Formula  Space group  Case  Theory  Result  experiment
rhombohedral Sn$_3$In$_2$Ni$_3$  R$\bar{3}$m  -  WC  heat of formation 0.3 eV per atom  -
hexagonal MgAuNb  P6$_3$/mmc  -  SCAN  atomic volume 17 Å^3/atom  -
monoclinic V$_2$Ti$_4$W$_2$Ta  C2/m  -  r²SCAN  ρ$_{calc}$ 9.708 g/cc; avg. NN distance r$_{NN}$ 2.641 Å; lattice parameter along the a axis 13.11 Å; cell length b 4.469 Å; c lattice constant 5.297 Å; ∠(a, c) of the conventional cell 111.9 degrees  -
monoclinic SnZn$_3$Si$_2$O$_8$  C2/m  -  GGA-PBEsol  computed smallest valence-to-conduction band gap at the same k-point 2.496 eV  -
monoclinic AuPtO$_2$  P2/m  [001] axis strained uniaxially by -3%  GGA-PBEsol  density of states within about 0.2 eV of the Fermi energy 0.392 states/eV per atom; ΔE vs. the undeformed cell 5.660 meV atom⁻¹; uniaxial stress (+ tensile, − compressive) -3.861 GPa  -
w-InN  -  under +2.25% shear between [1$\bar{1}$00] and [11$\bar{2}$0]  HSE  computed smallest valence-to-conduction band gap at the same k-point 0.683 eV; ΔE vs. the undeformed cell 1.492 meV atom⁻¹; τ$_{shear}$ 1.398 GPa  unstrained InN (P63mc): band gap 0.7 eV (approximate)
In2O3  Cmc21  -3% biaxial strain in the (001) plane  r²SCAN  ΔE vs. the undeformed cell 10.17 meV atom⁻¹; mean in-plane stress (negative in compression) -2.643 GPa  -
Co2BiAsS2  P21  on the lattice of Ir2BiAsS2  r²SCAN  computed smallest valence-to-conduction band gap at the same k-point 0.707 eV  -